First-principles data

r2SCAN run on alpha-quartz GeO2 (P3121), As on O's site finished: displacement of As from the lattice site in charge state +5 = 2.04 Å